{"formula": "SrAs2Se2S2", "sg": "P1", "xc": "r2SCAN", "mean distance from Se to its nearest neighbour [Å]": 2.402}
{"formula": "Ga2Te4Se", "sg": "C2/m", "xc": "r2SCAN+D3(BJ)", "mean distance from Se to its nearest neighbour [Å]": 2.855, "mean distance from Te to its nearest neighbour [Å]": 2.612}
{"formula": "Cu2GaBSeS3", "sg": "Cc", "xc": "r2SCAN", "mean distance from Se to its nearest neighbour [Å]": 2.105, "mean distance from S to its nearest neighbour [Å]": 1.968}
{"formula": "Cd2BaRb2Se3S", "sg": "Cm", "xc": "HSE06", "mean distance from Se to its nearest neighbour [Å]": 2.638, "mean distance from S to its nearest neighbour [Å]": 2.642}
{"formula": "ZnSn2PbSe2S2", "sg": "P1", "xc": "PBEsol", "mean distance from Se to its nearest neighbour [Å]": 2.444}
{"formula": "Ba2SiSe4", "sg": "P2_1/m", "xc": "HSE06", "mean distance from Se to its nearest neighbour [Å]": 2.264}
{"formula": "CsCuCdSeS", "sg": "C2/m", "xc": "r2SCAN", "mean distance from Se to its nearest neighbour [Å]": 2.259, "mean distance from S to its nearest neighbour [Å]": 2.144}
{"formula": "NiC2N2Se2", "sg": "C2/m", "xc": "r2SCAN+rVV10", "mean distance from Se to its nearest neighbour [Å]": 1.798}
{"formula": "Ba2SiSe2S3", "sg": "Cm", "xc": "PBEsol", "mean distance from Se to its nearest neighbour [Å]": 2.378, "mean distance from S to its nearest neighbour [Å]": 2.106}
{"formula": "Sn2Ge2SeS5", "sg": "P2_1", "xc": "r2SCAN+rVV10", "mean distance from Se to its nearest neighbour [Å]": 2.340, "mean distance from S to its nearest neighbour [Å]": 2.220}
{"formula": "In2Ba4Te5Se3", "sg": "P1", "xc": "r2SCAN", "mean distance from Se to its nearest neighbour [Å]": 2.607}
{"formula": "Y2K2Si2SeS7", "sg": "P1", "xc": "HSE06", "mean distance from Se to its nearest neighbour [Å]": 2.254}